Formula; Symmetry; System; Theory; Remark; Result
clean (100) face of silicon with p(2×2)-ordered buckled dimers; -; "band of the Si-Cl stretch of Cl bonded to Si (mixed with the motion of the slab's own bonds; one mode per cell) at the reacting site after the step MoO2Cl2 → MoO2Cl* + Cl*, 1.2 nm² cell"; r2SCAN+rVV10; the product may have lower forms; "mean bond distance of the stretching bonds 2.071 Å; longitudinal Cartesian force constant between the bonded atoms 13.9 eV/Å²"
single Ag atom on freestanding 1H-TaS2 monolayer with an S divacancy formed by removing the top and bottom S atoms of one column; -; -; rev-vdW-DF2; the same calculation in r2SCAN+rVV10 missed its lab check; "adsorption energy at the most stable site, relative to the isolated atom (positive = bound) 2.88 eV; ETS − E_free atom for penetration through the sheet -1.21 eV; energy at the most stable site relative to bulk Ag -0.12 eV; transition-state energy of through-layer migration, bulk silver as reference 1.55 eV; most favourable site energy, adatom on the perfect sheet taken as zero -0.86 eV; transition-state energy of through-layer migration, adatom on the pristine layer as reference 0.82 eV"
TaN; P-6m2; O diffusing interstitially, at the highest saddle for diffusion along [001], O next to 3 N and 6 Ta; DFT (r2SCAN); -; "closest O-N contact 2.04 Å; closest O-Ta contact 2.22 Å; distance from O to the nearest ideal N lattice site 1.70 Å; jump length λ of the oxygen atom 2.89 Å"
the aqueous cleavage of the Si-N bond of Si(OH)3-N(SiH3)2 (a cluster model of silicon nitride) by HF with HCl; -; 3 further explicit waters, etchant at 1 mol/L, its parts already together, associative path; ωB97M-V/SMD//B3LYP-D4; "this method missed its lab check; ωB97M-V's Si-N barriers are far below those from measured etch rates"; "effective activation Gibbs energy at 25 °C (maximum rise above the lowest preceding minimum, reactants included) 50.0 kJ/mol; lg(k/s⁻¹) per bond from Eyring theory at 25 °C and c(preassociated etchant) = 1 mol/L 4.0"
CH3C(O)OOH + SiHF2(GeH3) reaction yielding CH3COOH + SiF2(OH)(GeH3) in water; -; undissociated molecules at 1 mol/L in pure water, no explicit solvent; ωB97M-V/C-PCM//B3LYP-D4; checked against only a few measurements; free-energy change ΔG from reactants to products at 25 °C -451.6 kJ/mol
isolated P⁰–Cl⁰ atom pair; -; lowest electronic state found, relative to the separate atoms; scalar-relativistic ωB97M-V; not checked against measurements; "interaction energy at a separation of 1.6 Å -0.164 eV; interaction energy at a separation of 1.8 Å -2.885 eV"
gas-phase dissociative ionization e⁻ + InMe2(CH2tBu) → InMe(CH2tBu)⁺ + CH3 + 2 e⁻; -; -; B2GP-PLYP-D3(BJ)//ωB97X-D3(BJ); not checked against measurements; reaction threshold energy from thermochemistry at 0 K 8.11 eV
solid Pd(C9H12F6NO2)2 (C9H12F6NO2 has SMILES COCCN=C(C)CC([O-])(C(F)(F)F)C(F)(F)F); -; molecular crystal, space group P-1, 1 formula unit per primitive cell; rev-vdW-DF2; -; "mean bond length ⟨d(Pd–O)⟩ 2.024 Å; mean bond length ⟨d(Pd–N)⟩ 2.039 Å; minimum intermolecular F–H distance 2.43 Å; shortest nonbonded H...H distance between molecules 2.26 Å; shortest nonbonded C...C distance between molecules 3.41 Å; minimum intermolecular Pd–C distance 4.02 Å"
NiHfSi; Pnma; r2SCAN structure, axes b < a < c; r2SCAN + spin-orbit coupling + Boltzmann transport with a constant mean free path; the same calculation in r2SCAN missed its lab check; "295 K Hall concentration (unsigned, from the mean Hall coefficient) 0.196 ×10²² cm⁻³; Hall mobility at 295 K divided by the mean free path in nm 2.71 cm²/Vs"
[Ga(H2O)6]³⁺(aq); -; octahedral, singlet; B3LYP-D4/C-PCM with no outer waters; -; "oxygen–hydrogen bond length for the most positive hydrogen 0.974 Å; zero-point vibrational energy (ZPVE) 399.4 kJ/mol; gallium coordination number (CN) 6"
polar orthorhombic (Pca21) ZrO2 with Sc on 6.25% of the cation sites and compensating vacancies on 1.56% of the O sites; -; (111) film at -2% biaxial strain, one quasi-random Zr30Sc2O63 cell, uniform polarization reversal with the polar and spacer layers swapping roles; HSE06 on r2SCAN+rVV10 geometries; not checked against measurements; barrier height for polarization switching 34.1 meV per formula unit
clean NiAl(110) slab; -; "C atom (bonded to 2 H, C and Ga; C-C 1.52 Å, C-Ga 1.99 Å) of intact adsorbed GaEt3, coverage 1.08 per nm²"; RPBE ΔSCF on r2SCAN+rVV10 geometries; "its lab check passed, but had no case like this; at best metastable, as a reacted form is lower"; carbon 1s electron binding energy below the Fermi level after calibration against a single experimental peak 283.57 eV
pristine copper (111) substrate; -; "F atom (bonded to Mo, and to Cu of the surface; one of 3 alike) of intact adsorbed MoF6, coverage 1.14 per nm²"; PBEsol ΔSCF on r2SCAN+rVV10 geometries; its lab check passed, but had no case like this; fluorine 1s electron binding energy below the Fermi level after calibration against a single experimental peak 683.89 eV
theta-Al2O3; -; N–vacancy complex (NO–VO), in its lowest form at each charge; DD-r2SCAN; not checked against measurements; "lowest principal value of the elastic dipole tensor for q = -1, EF = E_VBM (positive = expansive) -2.2 eV; intermediate principal value of the elastic dipole tensor (positive = expansive) for charge state -1, Fermi level at the VBM 2.4 eV; largest eigenvalue of the defect force-dipole tensor at charge -1, with the Fermi level at the valence band edge (positive when the defect expands the lattice) 5.4 eV"
LiCaGe2; Pnma; r2SCAN structure, axes b < a < c; DFT (PBEsol); -; "ballistic conductance per unit area across the (001) plane 0.196 ×10¹⁵ S/m²; ballistic conductance per unit area across the (100) plane 0.218 ×10¹⁵ S/m²; ballistic conductance per unit area across the (010) plane 0.333 ×10¹⁵ S/m²; ballistic conductance per unit area across the (110) plane 0.334 ×10¹⁵ S/m²; ballistic conductance per unit area across the (101) plane 0.209 ×10¹⁵ S/m²; ballistic conductance per unit area across the (011) plane 0.325 ×10¹⁵ S/m²"
amorphous GaZnO_x (Ga/Zn = 1/1); -; "Ga atom (bonded to 5 O; 2.39 Å from the defect) at interstitial H (charge -1; as a hydroxyl; nearest metals Ga at 2.4 Å, Zn at 2.4 Å, Ga at 2.7 Å, Ga at 2.8 Å and Ga at 2.8 Å)"; LAK on r2SCAN geometries; "such values missed their lab check; a learned potential made the glass; metals trap two of the electrons, and in HSE06 such forms are almost never as stable as charge +1; includes a lasting rearrangement of the glass"; ⁷¹Ga C_Q 20.9 MHz
Hf(OiPr)4 adsorbed on α-cristobalite SiO2(101) with 4.9 single silanols per nm²; -; coverage 0.61 per nm², reacted: HfC12H29O4 (with H from the surface, on O); RPBE-D3//r2SCAN+rVV10; "the same calculation in r2SCAN+rVV10 missed its lab check; counts from the monomer, though the vapour can be largely dimers; other products may be lower"; adsorption energy of the reacted state relative to the gas-phase molecule (negative if exothermic) -1.82 eV
gas-phase ligand exchange Cu(dmap)2 + BH3 → CuH(dmap) + BH2OCH(CH2N(CH3)2)(CH3); -; dmap: 1-dimethylamino-2-propoxide; PW6B95-D3(BJ)//ωB97X-D3(BJ); not checked against measurements; transition-state enthalpy at 298 K (relative to the separated reactants, doublet path, step 1 of 2) -145.0 kJ/mol
monoclinic ZrO2; P2_1/c; Cl–vacancy complex (ClO–VO), charge -2, spin 1/2, on the O site with 4 Zr at a mean 2.21 Å and the O site with 3 Zr at a mean 2.09 Å, about C1 symmetry, nucleus: Zr with 6 O at 2.10 to 2.30 Å, with the most spin; r2SCAN on HSE06 geometries; "hardly checked against measurements for such a metal; much of the isotropic part may be the PAW potential's error; the isotropic part is numerically unsure by about 3 MHz; the orbital term is left out, and may be large; the isotropic part lacks core polarization; in a test radical the isotropic part was over 25% off the all-electron value"; isotropic component of the ⁹¹Zr hyperfine tensor 21.1 MHz
clean (0001) surface of cobalt; -; "reaction Hf(NMe2)4 → C8H23HfN4* + H* (by C-H scission; Hf(NMe2)4 = tetrakis(dimethylamido)hafnium) at a full inhibitor layer of ethanol (bound by EtOH → C2H5O* + ½ H2; 5.4 per nm²), less one molecule per cell,, 1.47 nm² cell, gas at 10 Pa"; transition-state theory on r2SCAN+rVV10; "not checked against measurements; assumes that the H is carried off; the reference layer relaxed to a lower form; with estimated vibrations"; "log10(net TOF / s⁻¹) at 150 °C, without competing reactions -13.5; log10(net TOF / s⁻¹) at 250 °C, without competing reactions -12.0; log10(net TOF / s⁻¹) at 350 °C, without competing reactions -10.9"
non-polar orthorhombic (Pbcn) HfO2 with Be on 6.25% of the cation sites and compensating vacancies on 3.12% of the O sites; -; stress-free, one quasi-random Hf30Be2O62 cell; DFT (r2SCAN); not checked against measurements; "shortest cell edge in the pseudocubic setting 4.967 Å; median of the three pseudocubic lattice parameters 5.181 Å; maximum pseudocubic lattice parameter 5.646 Å"
the reaction Al(N(CH3)2)2Br* → Al(N(CH3)2)2* + Br* on Al-terminated γ-TiAl(110); -; -; r2SCAN+rVV10//rev-vdW-DF2; "the same calculation in rev-vdW-DF2 missed its lab check; the slab's lower magnetic state isn't used"; "forward activation barrier from the adsorbed reactant 0.38 eV; apparent activation energy relative to the gas-phase reactant -2.69 eV"
IrSi; Pnma; interstitial H (H(i)), under 1 bar of H2, if no compound forms; RPBE on rescaled r2SCAN geometries; not checked against measurements; "base-10 logarithm of the solid solubility of hydrogen at 100 °C in atoms per matrix atom -12.7; base-10 logarithm of the solid solubility of hydrogen at 400 °C in atoms per matrix atom -8.4; base-10 logarithm of the solid solubility of hydrogen at 800 °C in atoms per matrix atom -6.4"
amorphous InGaZnO4 with 6.9 OH per nm²; -; reaction O-H* + Ta(NtBu)(NEt2)3 → O-Ta(NtBu)(NEt2)2* + HNEt2 (first ligand exchange), 1.16 nm² cell; r2SCAN+rVV10; one patch of a glass that a learned potential made; Ta-O bond length of the newly formed bond in the product 1.90 Å
elementary step SiH2N(CH3)2* → N(CH3)2* + SiH2* over the Si termination of hexagonal MoSi2(10-11); -; -; harmonic transition-state theory on RPBE//rev-vdW-DF2; "the surface itself rearranges; further bonds break past the saddle"; "log10(k1/s⁻¹), forward step, T = 200 °C 9.3; log10(k1/s⁻¹), forward step, T = 300 °C 9.9; log10(k1/s⁻¹), forward step, T = 400 °C 10.4"
Sn-O scission by HF(aq) in Sn(CH3)(OH)2-OSn(OH)2CH3 (Sn-oxo resist cluster model); -; 3 further explicit waters, etchant at 1 mol/L, a path on which the metal first binds the new group; PBE0-D3(BJ)/SMD//B3LYP-D4; "this method missed its lab check; the change with temperature is unreliable; the metal has fewer neighbors than in many solids, so may react far more easily than its film; the metal may hold too few waters; ωB97M-V's barriers on metals are below measured ones; forms with a further bridge, which can be much lower, were left out"; log10 of the Eyring rate constant per bond (s⁻¹) at 80 °C and 1 M etchant 6.9
gaseous IrOF; -; name: fluorooxoiridium; ωB97X-D3(BJ); -; "vibrational wavenumber in the harmonic approximation (mode 1 out of 4, lowest first) 94 cm-1; vibrational wavenumber in the harmonic approximation (mode 2 out of 4, lowest first) 98 cm-1; vibrational wavenumber in the harmonic approximation (mode 3 out of 4, lowest first) 742 cm-1; vibrational wavenumber in the harmonic approximation (mode 4 out of 4, lowest first) 1155 cm-1"
amorphous In-Ga-Zn oxide (In:Ga:Zn = 3:1:1); -; "Zn atom (bonded to 5 O; 3.51 Å from the defect) at interstitial H (charge -1; as H on metal; nearest metals In at 1.8 Å, Zn at 1.9 Å, Ga at 2.7 Å, In at 2.9 Å and In at 3.3 Å)"; HSE06 on r2SCAN geometries; "such values missed their lab check; a learned potential made the glass; usually not the lowest form at this charge"; C_Q(⁶⁷Zn) 20.2 MHz
Hf0.5Zr0.5O2:Ti (Pca2₁, Ti on 9.38% of cation sites); -; stress-free, one quasi-random Zr15Hf14Ti3O64 cell, uniform polarization reversal with the polar and spacer layers swapping roles; r2SCAN+rVV10; "not checked against measurements; another path to the same state is lower"; barrier height for polarization switching 63.2 meV per formula unit
amorphous Al3O3N network; -; one Ar atom, at one cell's bottleneck, in a ring of 5 Al, 1 N and 4 O atoms, centred 0.71 Å from the nearest atom of the undisturbed glass, closest contact Ar to Al 2.36 Å; transition-state theory on r2SCAN+rVV10; "not checked against measurements; a learned potential made the glass; bonds of the glass change; one of the path's saddles is unconfirmed, so the barrier may be too low; uncertain by an order of magnitude or more; a real film may be far more permeable"; "log10 of that cell's dilute-gas permeability in mol/(m s Pa) at 25 °C -105.7; log10 of that cell's dilute-gas permeability in mol/(m s Pa) at 200 °C -72.0; log10 of that cell's dilute-gas permeability in mol/(m s Pa) at 400 °C -54.9"
cubic Y2O3; -; Sb replacing Y (SbY), charge -2, on the Y site with 6 O at 2.25 to 2.33 Å, atom: Sb with 3 O at 2.11 to 2.54 Å, part of the defect; PBEsol ΔSCF on r2SCAN geometries; such values missed their lab check, which had only other elements; Sb 3d BE shift referenced to the antimony-on-yttrium defect with charge +2 -3.19 eV
polar orthorhombic (Pca21) ZrO2 with Al on 6.25% of the cation sites and compensating vacancies on 1.56% of the O sites; -; clamped to the polar phase's (111) plane at -1% biaxial strain, in its own lowest orientation, one quasi-random Zr30Al2O63 cell; DFT-LDA; "not checked against measurements; the best-oriented polar phase is strongly distorted"; "shortest cell edge in the pseudocubic setting 4.993 Å; median of the three pseudocubic lattice parameters 4.997 Å; maximum pseudocubic lattice parameter 5.174 Å"